Crystal	Case	Theory	Remark	Ground-state Bader charge of Hf [e]	Bader charge on Hf in the core-hole state, including the charge of the hole [e]
clean monoclinic HfO2(001) surface	surface Hf atom (bonded to 5 O, and to F of the adsorbate; 0.9 Å below the adsorbate-free surface's top heavy atom) beside intact adsorbed CHF3, adsorbate coverage of 0.95 per nm²	r2SCAN on r2SCAN+rVV10 geometries	the surface is metastable, as it has a lower form; a bond of the surface opens	2.59	2.73